{"compound": "gaseous pentamethoxotantalum (Ta(OMe)5)", "system": "C atom (bonded to 3 H and O; one of 5 alike), isolated molecule", "method": "r²SCAN+rVV10", "C–H bond length [Å]": 1.09, "C–O bond length [Å]": 1.41}